First-principles data

compound, case, theory, remark, reaction energy from the separated reactants to the adsorbed products [eV]
amorphous HfO2 surface with an OH density of 6.7 nm⁻², "reaction Hf(OiPr)4 → Hf(OiPr)3* + OiPr* (Hf(OiPr)4 = tetraisopropoxohafnium), 2.39 nm² cell", rev-vdW-DF2//r2SCAN+rVV10, not checked against measurements; one patch of a glass that a learned potential made; other bonds change too, -2.22